AlCu₃O₆Sc₂ (space group #193)
functional: DD-RSH-CAM with spin-orbit coupling
computed band-gap energy: 4.52 eV

Bi₂F₄S (space group #36), (010) surface plane
functional: band alignment in G0W0 (on r2SCAN's bands)
quasiparticle ionisation energy (IE) from G_0W_0: 8.35 eV
G0W0 electron affinity of the most stable surface: 5.15 eV

CaIn₂Ni₂ (space group #12), (100) surface plane, spin-restricted
functional: r2SCAN meta-GGA
electron work function: 2.62 eV

Hf₂Lu₂O₇ (space group #12)
functional: HSE06 hybrid DFT
computed direct band gap: 5.97 eV